Compound, Symmetry, Theory, Remark, TO phonon frequency at Γ [1/cm], expt.
rubidium iron molybdate (RbFeMo2O8), P-3m1, PBE+U, the highest polar mode's, 935, -
xenotime-type scandium(III) phosphate, -, r2SCAN+D3, the highest polar mode's, 1080, -
rock salt nickelous oxide, -, DFT (r2SCAN), -, 385, "zone-centre TO phonon = 387 cm⁻¹ (298 K, neutron scattering)"
zinc blende indium monoarsenide, -, vdW-DF3-opt2, -, 204, zone-centre TO phonon = 218 cm⁻¹ (table mostly at 300 K)